americium(II) iodide (AmI2) (P21/c) by r2SCAN+rVV10 → effective density of valence states at 300 K 9.4e+20 per cm³, distance to the next valence band of its spin 0.00 eV, distance to the valence top of the other spin 2.36 eV